At the DFT (r2SCAN) level, AgCuHgPbSe₄ [I4̄] (remark: metallic, and in good metals electrons carry most of the heat; the lattice part leaves out scattering by electrons, so may be too high) shows a wavenumber of the lowest-lying optical phonon at the Brillouin zone centre (negative if imaginary) of 27.37 cm⁻¹, a mean phonon thermal conductivity κ_ph at a temperature of 300 K of 0.877 W/mK, a κ_L perpendicular to c at 300 K of 0.947 W/mK, a lattice thermal conductivity in the c direction at 300 K of 0.736 W/mK and a Tr(κ_L)/3 at 300 K with zero isotopic mass variance of 0.878 W/mK.

According to DFT-PBEsol, Ba₄SbICl₄ [Cm] (under uniaxial strain of +1.5% in the [010] direction, other dimensions fixed) has an energy relative to the unstrained structure of 0.970 meV atom⁻¹ and a uniaxial stress (tension positive) of 0.553 GPa.